Compound & Space group & System & Theory & Remark & Result \\
\hline
Nb$_3$Ta & P2/m, no. 10 & - & r²SCAN & - & DOS near E$_F$ (about ±0.2 eV) 1.409 states/eV per atom; average Fermi velocity 4.242 10⁵ m/s; polarization-averaged intraband plasma energy 8.021 eV; direction-averaged ρλ 4.640 10⁻¹⁶ Ω m² \\
Ga$_2$Sb$_2$TeS$_3$Se$_2$ & P1, no. 1 & - & MGGAC & doubtful & directional harmonic mean hole mass ⟨1/m$_h$*⟩⁻¹ 0.793 m_e \\
AuTa$_4$C$_2$P & P$\bar{6}$m2, no. 187 & - & PET-OMat-S (machine-learned potential) & - & E$_f$ -0.62 eV/atom \\
BiSbSTeSe & Cm, no. 8 & +1% biaxial strain in the (100) plane & r2SCAN+D3(BJ) & - & lattice constant a 19.82 angstrom; b 4.157 angstrom; unit cell dimension c 7.243 angstrom; ρ 6.367 g/cm³; mean NN distance 2.800 angstrom; minimum first-shell distance around Se 2.679 angstrom \\